Simulation summary

Compound; Symmetry; System; Functional; Remark; Net magnetic moment [μB/atom]
FeNi5; P-62m; on the lattice of PdNi5; MS-B86bl; -; 1.06
hexagonal Ge6Ni6Ti; P6/mmm, hexagonal; -; PBEsol; -; 0.05
MnNi3Pt; I4mm; -; r²SCAN; not the ground state; 1.30
Mn2CoPb; F-43m; on the lattice of Mn2CoGe; rev-vdW-DF2+SOC; doubtful; 0.75
trigonal Cl6CsNiRh; P-31m, trigonal; -; rev-vdW-DF2; -; 0.19
rhombohedral F6NiV; R-3, rhombohedral; -; PBEsol; not the ground state; 0.37
rhombohedral BaF6Mo; R-3, rhombohedral; [11-20]–[0001] shear strain: +2.25%; HSE06; -; 0.25
tetragonal Ce3NZn; P4/mmm, tetragonal; cell parameters taken from La3ZnN; HSE06; -; 0.61
monoclinic Cl6GeKV; C2, monoclinic; 90° spin spiral; PBEsol; -; 0.00
monoclinic HfO8TaTi2; C2/m, monoclinic; -; PBEsol; -; 0.08
Mg6OsS6O2; I4/mmm; -; HSE03; -; 0.13
CoGa2S4; I-4; spins 120° spiral; PBEsol+U; -; 0.00
orthorhombic Bi3CoMn; Cmmm, orthorhombic; -; r²SCAN; -; 0.88
DyCu2Pb2; I4/mmm; -; BEEF-vdW; -; 0.89
SrRuTeO6; P312; -2.25% biaxial strain in the (0001) plane, other dimensions held; SCAN; -; 0.22
tetragonal CoFO; P41212, tetragonal; 90° spin spiral; r²SCAN; -; 0.00